Formula & System & Theory & Remark & Result \\
\hline
α-cristobalite SiO2(101) with 4.9 single silanols per nm² & reaction O-WF5* + AcOH → O-WF4(OAc)* + HF (co-reactant's ligand exchange; following O-H* + WF6 → O-WF5* + HF; the grafted W is bonded to one O of the surface), 1.63 nm² cell & r2SCAN+rVV10 & charges from the smooth valence density & net charge on the reacting W atom from Bader analysis of the transition state 3.34 e; net charge on the reacting F atom from Bader analysis of the transition state -0.79 e; net charge on the reacting H atom from Bader analysis of the transition state 0.73 e \\
clean monoclinic WO$_{3}$(001) surface & etch step NF3(g) → F (on 1 W) + NF2 (on 1 O) (NF3 breaking its N-F bond), 1.08 nm² cell & r2SCAN+rVV10 & - & Bader atomic charge of the reacting tungsten atom in the transition-state structure 3.21 e; Bader atomic charge of the reacting oxygen atom in the transition-state structure -0.80 e; Bader atomic charge of the reacting nitrogen atom in the transition-state structure 0.90 e; Bader atomic charge of the reacting fluorine atom in the transition-state structure -0.61 e \\
W(110) clean surface & reaction SiH3(NiPr2) → SiH3* + NiPr2* (dissociative adsorption), 1.13 nm² cell & r2SCAN+rVV10 & - & q$_{B}$(reacting W, TS) 0.50 e; q$_{B}$(reacting Si, TS) 1.32 e; q$_{B}$(reacting N, TS) -1.14 e \\
bare Re(0001) & reaction WCl5 → WCl4* + Cl* (dissociative adsorption), 1.05 nm² cell & r2SCAN+rVV10 & - & q$_{B}$(reacting W, TS) 1.57 e; q$_{B}$(reacting Cl, TS) -0.54 e \\